Calculated properties

Compound	Space group	Theory	Formation energy [eV/atom]
La5Mo2O12	C2, monoclinic	r²SCAN+U	-3.28